rev-vdW-DF2 run on α-cristobalite SiO2(101) with 4.9 single silanols per nm², band of the O-H stretch of OH bonded to Hf (the 3rd highest in wavenumber of 3 such; one mode per cell) at the reacting site before the step Hf-O-H* + SiH(NMe2)3 → Hf-O-SiH(NMe2)2* + HNMe2 (earlier: HfCl4 binds at O-H and loses Cl as HCl, then H2O replaces the grafted group's Cl with OH, releasing HCl (three times)), 1.6 nm² cell (remark: not checked against measurements) finished: out-of-plane IR intensity per cell = 18 km/mol